DFT results

Crystal, Case, Method, Remark, Result
amorphous silicon oxycarbide with 9% C and no H (modelled as Si42C10O64), one Ne atom, transition-state theory on rev-vdW-DF2 on r2SCAN+rVV10 geometries, "not checked against measurements; the glass is a bond-switching model; uncertain by an order of magnitude or more; a real film may be far more permeable; in some cells the top is approximate, as no saddle converged", "5-cell median of log₁₀ permeability at 25 °C in the dilute limit, with permeability in mol·m/(m²·s·Pa) -19.0; 5-cell median of log₁₀ permeability at 200 °C in the dilute limit, with permeability in mol·m/(m²·s·Pa) -17.0; 5-cell median of log₁₀ permeability at 400 °C in the dilute limit, with permeability in mol·m/(m²·s·Pa) -16.0; 5-cell median of log₁₀ permeability at 900 °C in the dilute limit, with permeability in mol·m/(m²·s·Pa) -14.9"
a-Si3N4, "one Ar atom, in the limiting constriction of one cell, whose centre lies 1.92 Å from the nearest atom of the undistorted network, shortest contact 2.36 Å for Ar···N", transition-state theory on r2SCAN+rVV10, not checked against measurements; a learned potential made the glass; bonds of the glass change; the gas only turns or shifts at the saddle; counted from a lower form of the glass; a lower path may be missing; uncertain by an order of magnitude or more; a real film may be far more permeable, "log₁₀ gas permeability in mol·m/(m²·s·Pa), that cell, dilute limit, 25 °C -155.7; log₁₀ gas permeability in mol·m/(m²·s·Pa), that cell, dilute limit, 200 °C -103.5; log₁₀ gas permeability in mol·m/(m²·s·Pa), that cell, dilute limit, 400 °C -77.1; log₁₀ gas permeability in mol·m/(m²·s·Pa), that cell, dilute limit, 900 °C -50.4"